[SOGGA] Zn-Al compound Zn3Al [P4/mmm, No. 123], neutral Al monovacancy, 32-atom cell: D(E) averaged from about 0.4 eV below to about 0.4 eV above E_F = 0.280 states/eV per atom
[DFT (r2SCAN)] Zr5Te4 (zirconium telluride) [I4/m, No. 87], Re-for-Zr substitution (12-fold site), 1 in 15: D(E) averaged from about 0.4 eV below to about 0.4 eV above E_F = 0.576 states/eV per atom
[DFT (PBEsol)] SrLaAg2Ge2 (strontium lanthanum silver germanide) [P-3m1, No. 164], neutral Sr monovacancy, 24-atom cell: D(E) averaged from about 0.4 eV below to about 0.4 eV above E_F = 0.706 states/eV per atom
[DFT (PBEsol)] Rh-Ni-Al compound Rh2NiAl [Fm-3m, No. 225], Pt-for-Ni substitution, 1 in 8: D(E) averaged from about 0.4 eV below to about 0.4 eV above E_F = 1.093 states/eV per atom, spin polarisation near the Fermi level = -34.89 %, net spin magnetisation per cell = 12.79 μB, largest on-site spin moment = 0.937 μB
[r²SCAN-L] Pt-Ni-Cu-Al compound PtNiCuAl3 [P3m1, No. 156]: D(E) averaged from about 0.4 eV below to about 0.4 eV above E_F = 0.272 states/eV per atom
[r²SCAN+rVV10+SOC] Ti2Pd3Te8Se2 [P3m1, No. 156], neutral Te monovacancy (site 8 of 8), 45-atom cell: D(E) averaged from about 0.4 eV below to about 0.4 eV above E_F = 0.561 states/eV per atom
[DFT (r2SCAN)] Ta-Nb-Sn compound TaNbSn4 [I4/mcm, No. 140], neutral Sn monovacancy, 24-atom cell: D(E) averaged from about 0.4 eV below to about 0.4 eV above E_F = 0.540 states/eV per atom
[r²SCAN+SOC] Mg5ZnIn2 [C2/m], Pb substituting for In, 1 in 8: D(E) averaged from about 0.4 eV below to about 0.4 eV above E_F = 0.359 states/eV per atom
[optB86b-vdW] Mg3CuAl3Ge2 (magnesium copper aluminum germanide) [P31m, No. 157], Bi-for-Ge substitution, 1 in 6: D(E) averaged from about 0.4 eV below to about 0.4 eV above E_F = 0.286 states/eV per atom
[DFT (PBEsol)] Sn7Ge3Si4 [P1, No. 1]: D(E) averaged from about 0.4 eV below to about 0.4 eV above E_F = 0.200 states/eV per atom
[r²SCAN+D3(BJ)-ATM] V8GaC4 (vanadium gallium carbide) [P-1, No. 2]: D(E) averaged from about 0.4 eV below to about 0.4 eV above E_F = 0.645 states/eV per atom
[r²SCAN+SOC] Y-Au-Zn compound Y4Au3Zn [Pmm2, No. 25]: D(E) averaged from about 0.4 eV below to about 0.4 eV above E_F = 0.729 states/eV per atom